Simulation summary

TASK on r2SCAN geometries run on Si-substituted InAlP₂ (P-4m2, 12.5% of the Al sublattice, dopant concentration 1.4×10²¹ cm⁻³), ordered alloy, periodically repeated neutral dopants, lattice constants fixed at the undoped r2SCAN values, no SOC (remark: not checked against measurements; the band edge that is followed isn't the host's outermost in this method) finished: calculated band gap E_g of the undoped host = 2.574 eV
LAK on r2SCAN geometries run on α-Ga₂O₃:Ce (R-3c) with Ce_Ga on 3.12% of Ga sites, 1.3×10²¹ cm⁻³, neutral dopants in a periodic supercell, undoped r2SCAN lattice parameters, without SOC (remark: not checked against measurements) finished: calculated band gap E_g of the undoped host = 3.834 eV
HSE06 on r2SCAN geometries run on MgZnO₂ (Pmc21) with 6.25% of the Zn sites occupied by Sn (1.3×10²¹ cm⁻³), ordered alloy, periodically repeated neutral dopants, lattice constants fixed at the undoped r2SCAN values, no SOC (remark: not checked against measurements) finished: calculated band gap E_g of the undoped host = 3.844 eV, calculated E_g between filled and empty bands (doped supercell, sampled k-points) = 2.260 eV
LAK on r2SCAN geometries run on Al:MgZnO₂ (Pmc2₁) at [Al] = 6.6×10²⁰ cm⁻³, i.e. 3.12% of the Mg sites, ordered alloy, periodically repeated neutral dopants, lattice constants fixed at the undoped r2SCAN values, no SOC (remark: not checked against measurements) finished: calculated band gap E_g of the undoped host = 2.854 eV
r2SCAN meta-GGA run on AlAs:Si (F-43m, N_Si = 6.8×10²⁰ cm⁻³, 3.12% of As sites), neutral dopants in a periodic supercell, undoped r2SCAN lattice parameters, without SOC (remark: not checked against measurements) finished: calculated band gap E_g of the undoped host = 1.807 eV
r2SCAN on r2SCAN+rVV10 geometries run on hexagonal 2H-MoTe₂ (P63/mmc) with Te sites 2.08% occupied by Ge (5.4×10²⁰ dopants/cm³), layered bulk crystal, periodic neutral dopants, pristine r2SCAN+rVV10 cell, no SOC (remark: not checked against measurements) finished: calculated band gap E_g of the undoped host = 0.878 eV, calculated E_g between filled and empty bands (doped supercell, sampled k-points) = 0.883 eV
HSE06 on r2SCAN geometries run on rhombohedral InGaZnO₄ (R3m) with B substituting for 11.1% of the In (1.4×10²¹ dopants per cm³), crystal with separate Ga and Zn layers, neutral dopants in a periodic supercell, undoped r2SCAN lattice parameters, C_s site symmetry, without SOC (remark: not checked against measurements) finished: calculated band gap E_g of the undoped host = 2.995 eV
TASK on r2SCAN geometries run on cubic ZnS (F-43m) doped with Br on 6.25% of the S sites (1.6×10²¹ cm⁻³), neutral dopants in a periodic supercell, undoped r2SCAN lattice parameters, without SOC (remark: not checked against measurements) finished: calculated band gap E_g of the undoped host = 3.814 eV
HSE06 on r2SCAN geometries run on GaAs (F-43m) with F on 3.12% of the As sites (6.9×10²⁰ cm⁻³), periodic array of neutral dopants, at the undoped r2SCAN lattice, site symmetry mm2, no spin-orbit coupling (remark: not checked against measurements) finished: calculated band gap E_g of the undoped host = 1.304 eV
TASK on r2SCAN geometries run on heavily Sn-doped GaN (P6₃mc) at a doping level of 6.1×10²⁰ cm⁻³ (1.39% of N replaced), neutral dopants in a periodic supercell, undoped r2SCAN lattice parameters, without SOC (remark: not checked against measurements) finished: calculated band gap E_g of the undoped host = 2.982 eV